Calculations on an In atom (bonded to 6 O at 2.11 to 2.28 Å) in a-InGaO (In:Ga = 1:1) (defect-free, quenched sample 7) with LAK on r2SCAN geometries (remark: such values missed their lab check, which had only other elements; a learned potential made the glass) yield a quadrupole coupling C_Q of ¹¹⁵In of 109 MHz. With r2SCAN with semicore states, we obtain for an In atom (bonded to 6 O at 2.10 to 2.25 Å) in amorphous In-Ga-Zn oxide (In:Ga:Zn = 2:3:1) (defect-free, quenched sample 3) (remark: such values missed their lab check, which had only other elements; a learned potential made the glass) a quadrupole coupling C_Q of ¹¹⁵In of -157 MHz. Calculations on an In atom (bonded to 5 O at 2.09 to 2.17 Å) in a-InGaO (In:Ga = 2:1) (defect-free, quenched sample 5) with LAK on r2SCAN geometries (remark: such values missed their lab check, which had only other elements; a learned potential made the glass) yield a quadrupole coupling C_Q of ¹¹⁵In of -147 MHz. Calculations on an In atom (bonded to 6 O; to 7 O without the defect; 2.44 Å from the defect) at an O vacancy (charge +2; the missing O was bonded to 3 In and 1 Zn; nearest metals In at 2.2 Å, In at 2.4 Å, In at 2.4 Å, Zn at 2.9 Å and Ga at 3.5 Å) in amorphous multicomponent oxide with In, Ga and Zn cations in a mole ratio of 2:1:1 with HSE06 on r2SCAN geometries (remark: such values missed their lab check, which had only other elements; a learned potential made the glass; includes a lasting rearrangement of the glass) yield a quadrupole coupling C_Q of ¹¹⁵In of -186 MHz. Calculations on an In atom (with a share of the trapped electrons; neighbours O at 2.08, 2.12 and 2.31 Å; nearest metal Zn at 2.61 Å; 1.79 Å from the defect) at an O vacancy holding one H (charge -1; as H on metal; the missing O was bonded to 2 In and 2 Zn; nearest metals Zn at 1.7 Å, In at 1.8 Å, Zn at 2.0 Å, In at 2.4 Å and In at 3.5 Å) in amorphous multicomponent oxide with In, Ga and Zn cations in a mole ratio of 2:1:3 with HSE06 on r2SCAN geometries (remark: such values missed their lab check, which had only other elements; a learned potential made the glass; it may ionize in a larger cell; metals trap two of the electrons, and in HSE06 such forms are almost never as stable as charge +1) yield a quadrupole coupling C_Q of ¹¹⁵In of -459 MHz and a field-gradient asymmetry η of 0.60. With HSE06 on r2SCAN geometries, we obtain for an In atom (with a share of the trapped electrons; neighbours O at 2.03, 2.10 and 2.21 Å; nearest metal In at 2.71 Å; 3.85 Å from the defect) at interstitial H (charge -1; as a hydroxyl; nearest metals Zn at 2.4 Å, Zn at 2.7 Å, In at 2.7 Å, In at 2.9 Å and In at 2.9 Å) in amorphous multicomponent oxide with In, Ga and Zn cations in a mole ratio of 3:1:1 (remark: such values missed their lab check, which had only other elements; a learned potential made the glass; metals trap two of the electrons, and in HSE06 such forms are almost never as stable as charge +1; includes a lasting rearrangement of the glass) a quadrupole coupling C_Q of ¹¹⁵In of 293 MHz and a field-gradient asymmetry η of 0.73. Calculations on an In atom (bonded to 6 O; to 7 O without the defect; 3.96 Å from the defect) at an O vacancy with one H 2.7 Å away (charge -1; as H on metal; the missing O was bonded to 1 In and 3 Zn; the metals nearest to the vacant site are Zn at 1.6 Å, Zn at 1.8 Å, In at 2.0 Å, Zn at 2.2 Å and Zn at 3.1 Å) in amorphous multicomponent oxide with In, Ga and Zn cations in a mole ratio of 5:1:6 with r²SCAN (remark: such values missed their lab check, which had only other elements; a learned potential made the glass; it may ionize in a larger cell; metals trap two of the electrons, and in HSE06 such forms are almost never as stable as charge +1) yield a quadrupole coupling C_Q of ¹¹⁵In of 211 MHz and a field-gradient asymmetry η of 0.15. Calculations on an In atom (bonded to 6 O; 3.90 Å from the defect) at an O vacancy holding one H (charge +1; as H on metal; the missing O was bonded to 4 In; nearest metals In at 1.9 Å, In at 2.3 Å, In at 2.6 Å, In at 2.8 Å and In at 3.3 Å) in a-InGaO (In:Ga = 3:1) with r²SCAN (remark: such values missed their lab check, which had only other elements; a learned potential made the glass) yield a quadrupole coupling C_Q of ¹¹⁵In of -294 MHz and a field-gradient asymmetry η of 0.54. With HSE06 on r2SCAN geometries, we obtain for an In atom (bonded to 6 O; 3.61 Å from the defect) at an O vacancy holding one H (charge -1; as H on metal; the missing O was bonded to 1 In, 1 Ga and 2 Zn; nearest metals In at 1.6 Å, Ga at 1.6 Å, Zn at 2.5 Å, Ga at 2.9 Å and Zn at 2.9 Å) in amorphous In-Ga-Zn oxide (In:Ga:Zn = 1:1:2) (remark: such values missed their lab check, which had only other elements; a learned potential made the glass; metals trap two of the electrons, and in HSE06 such forms are almost never as stable as charge +1) a quadrupole coupling C_Q of ¹¹⁵In of -165 MHz. Calculations on an In atom (bonded to 5 O; 3.67 Å from the defect) at an O vacancy with one H 2.7 Å away (charge -1; as H on metal; the missing O was bonded to 3 In and 1 Zn; the metals nearest to the vacant site are In at 1.5 Å, In at 2.1 Å, Zn at 2.2 Å, In at 2.4 Å and In at 3.7 Å) in amorphous In-Zn oxide (In:Zn = 2:1) with LAK on r2SCAN geometries (remark: such values missed their lab check, which had only other elements; a learned potential made the glass; it may ionize in a larger cell; metals trap two of the electrons, and in HSE06 such forms are almost never as stable as charge +1) yield a quadrupole coupling C_Q of ¹¹⁵In of 213 MHz. Calculations on an In atom (bonded to 4 O and 1 H; to 5 O without the defect; 1.99 Å from the defect) at an O vacancy with one H 2.5 Å away (charge -1; as H on metal; the missing O was bonded to 4 In; the metals nearest to the vacant site are In at 1.9 Å, In at 2.0 Å, In at 2.0 Å, In at 2.4 Å and In at 3.7 Å) in amorphous In-Ga-Zn oxide (In:Ga:Zn = 4:1:1) with HSE06 on r2SCAN geometries (remark: such values missed their lab check, which had only other elements; a learned potential made the glass; the structure isn't a minimum in HSE06; it may ionize in a larger cell; metals trap two of the electrons, and in HSE06 such forms are almost never as stable as charge +1; includes a lasting rearrangement of the glass) yield a quadrupole coupling C_Q of ¹¹⁵In of 296 MHz. Calculations on an In atom (bonded to 6 O; 2.77 Å from the defect) at interstitial H (charge +1; as a hydroxyl; nearest metals Zn at 2.3 Å, Zn at 2.4 Å, Zn at 2.5 Å, Zn at 2.6 Å and In at 2.8 Å) in amorphous In-Ga-Zn oxide (In:Ga:Zn = 1:3:6) with HSE06 on r2SCAN geometries (remark: such values missed their lab check, which had only other elements; a learned potential made the glass; includes a lasting rearrangement of the glass) yield a quadrupole coupling C_Q of ¹¹⁵In of 246 MHz. With HSE06 on r2SCAN geometries, we obtain for an In atom (with a share of the trapped electrons; neighbours O at 2.14, 2.25, 2.26 and 2.27 Å; nearest metal In at 3.03 Å; 3.35 Å from the defect) at interstitial H (charge -1; as a hydroxyl; nearest metals Zn at 2.5 Å, In at 2.6 Å, In at 2.6 Å, In at 2.7 Å and In at 3.1 Å) in amorphous In-Zn oxide (In:Zn = 5:1) (remark: such values missed their lab check, which had only other elements; a learned potential made the glass; it may ionize in a larger cell; metals trap two of the electrons, and in HSE06 such forms are almost never as stable as charge +1; includes a lasting rearrangement of the glass) a quadrupole coupling C_Q of ¹¹⁵In of -169 MHz and a field-gradient asymmetry η of 0.39. With LAK on r2SCAN geometries, we obtain for an In atom (bonded to 5 O at 2.05 to 2.32 Å) in non-crystalline In2O3 (defect-free, quenched sample 6) (remark: such values missed their lab check, which had only other elements; a learned potential made the glass) a quadrupole coupling C_Q of ¹¹⁵In of -188 MHz. With r²SCAN, we obtain for an In atom (bonded to 6 O; 2.91 Å from the defect) at interstitial H (charge +1; as a hydroxyl; nearest metals Zn at 2.4 Å, Zn at 2.4 Å, Zn at 2.4 Å, Zn at 2.6 Å and In at 2.7 Å) in amorphous multicomponent oxide with In, Ga and Zn cations in a mole ratio of 1:1:4 (remark: such values missed their lab check, which had only other elements; a learned potential made the glass; includes a lasting rearrangement of the glass) a quadrupole coupling C_Q of ¹¹⁵In of 349 MHz and a field-gradient asymmetry η of 0.53. With HSE06 on r2SCAN geometries, we obtain for an In atom (bonded to 5 O; 2.92 Å from the defect) at interstitial H (charge -1; as a hydroxyl; nearest metals Zn at 2.4 Å, Zn at 2.5 Å, In at 2.7 Å, In at 2.9 Å and In at 3.0 Å) in amorphous multicomponent oxide with In, Ga and Zn cations in a mole ratio of 2:1:2 (remark: such values missed their lab check, which had only other elements; a learned potential made the glass; it may ionize in a larger cell; metals trap two of the electrons, and in HSE06 such forms are almost never as stable as charge +1; includes a lasting rearrangement of the glass) a quadrupole coupling C_Q of ¹¹⁵In of 298 MHz.